DFT results

* rhombohedral Mg₄O₅Sn in #166, in the Mg₄ZnO₅ lattice: LDA calculated minimum direct energy gap 1.273 eV